Simulation summary

We ran transition-state theory on rev-vdW-DF2//r2SCAN+rVV10 (no better than guessing on published processes) on the initial uptake of isopropoxodimethylaluminium after the inhibitor acetic acid (100 Pa; a full layer wherever it stays) on bare Cu(111) versus amorphous Al2O3 with 7.2 OH per nm² (precursor at 10 Pa) (remark: this method missed its lab check on sticking probabilities; first steps on ideal surfaces, not a film's selectivity; one patch of a glass that a learned potential made; the limits are for a further step that takes 1 s or no time; the slab has a lower form; this approach missed its lab check on selectivity; uptake on Al2O3 may be too low; uptake on Cu(111) is rough) and found that its lower bound on log10 of the ratio of uptake rates, Cu(111) to Al2O3, at 150 °C is 15.4, its lower bound on log10 of the ratio of uptake rates, Cu(111) to Al2O3, at 250 °C is 13.2, its lower bound on log10 of the ratio of uptake rates, Cu(111) to Al2O3, at 350 °C is 17.8, its upper bound for the uptake rate on Cu(111) relative to that on Al2O3, as log10, at 150 °C is 17.8, its upper bound for the uptake rate on Cu(111) relative to that on Al2O3, as log10, at 250 °C is 15.1 and its upper bound for the uptake rate on Cu(111) relative to that on Al2O3, as log10, at 350 °C is 20.9.